Calculated properties

Within DFT (r2SCAN), ZrZn2Ge (space group P4/mmm) is found to have a nearest-neighbour Zn–Zn distance of 2.80 Å and a minimum zirconium–germanium bond distance d_min of 2.80 Å.